Calculated properties

a mean-field microkinetic model on RPBE//rev-vdW-DF2 (worse than guessing on published processes) run on Ir deposition on the (111) face of Ir via thermal ALD half-cycles of Ir(acac)3 and SiH4, doses: 10 Pa for 2 s then 100 Pa for 10 s, with 5 s purges, acac: acetylacetonate (remark: this model missed its lab check; the model has no sink for the precursor's carbon, so any that stays limits growth; no growth of Ir, with solid Si favoured; that may be false, as this functional puts deposition too far uphill) finished: net growth per cycle (GPC) of Ir at 200 °C = 0.00 atoms/nm²